Simulation summary

crystal	space group	system	functional	result
AgGa<sub>3</sub>As<sub>2</sub>Se<sub>2</sub>	P-4m2	-	r²SCAN	bulk-to-shear modulus ratio 2.25; longitudinal sound velocity 4.32 km/s; shear sound velocity 2.28 km/s; Debye sound velocity v<sub>D</sub> 2.55 km/s; Debye temperature (Θ<sub>D</sub>) 264 K; glass limit of κ<sub>lat</sub> 0.60 W m-1 K-1
Sr3Pd3Al8	Immm	-	r²SCAN	elastic stiffness C11 139 GPa; elastic stiffness C12 42.0 GPa; elastic stiffness C13 43.9 GPa; elastic stiffness C22 47.6 GPa; elastic stiffness C23 10.5 GPa; elastic stiffness C33 151 GPa
Sc<sub>8</sub>CP<sub>3</sub>Te<sub>4</sub>	R-3m	-	r²SCAN	real part of the dielectric function at 633 nm 8.4; Im(ε) at 633 nm 9.1
AgScCr<sub>2</sub>O<sub>8</sub>	I-4m2	-	r²SCAN shifted to the HSE06 gap	computed offset of the absorption onset above the band gap 0.44 eV; direct absorption onset at α = 10 μm⁻¹ 2.54 eV; α at 589 nm (direct transitions only) 0.47 per μm; ideal PCE at 0.5 μm absorber thickness (direct transitions only) 14.9 %
RbCuAuCl<sub>6</sub>	P1	-	r²SCAN+U+rVV10	Rb 4p electron count per atom (filled states) 6.0; barycentre of the filled part of the Rb 4p band referenced to the valence band edge E<sub>v</sub> -8.69 eV; Cu 3d electron count per atom (filled states) 9.3; barycentre of the filled part of the Cu 3d band referenced to the valence band edge E<sub>v</sub> -3.31 eV; Au 5d electron count per atom (filled states) 9.0; barycentre of the filled part of the Au 5d band referenced to the valence band edge E<sub>v</sub> -3.77 eV
Ru<sub>2</sub>HfIn	Fm-3m	99Ru Mössbauer spectrum	r²SCAN	Ru Mössbauer isomer shift with respect to ruthenium metal -0.47 mm/s; nuclear quadrupole coupling constant of ruthenium 0.00 mm/s
RbKMnCl<sub>4</sub>	P2<sub>1</sub>/m	-	r²SCAN+U+rVV10	mean net atomic charge of Rb from Bader analysis 0.88 e; mean net atomic charge of K from Bader analysis 0.86 e; mean net atomic charge of Mn from Bader analysis 1.37 e; mean net atomic charge of Cl from Bader analysis -0.78 e
RbSbSeS	P-1	-	r²SCAN+rVV10	effective mass m<sub>n</sub>* for electrons 9° away from the a axis 0.21 m_0; conduction-band effective mass at 15° to the b direction 1.3 m_0; electron effective mass at 16° from the normal to the ab plane 4.0 m_0